Calculated properties

Crystal; Symmetry; Theory; Density of states within about 0.4 eV of the Fermi level [states/eV per atom]
TaW2MoP4; Pmm2, No. 25; DFT-PBEsol; 0.406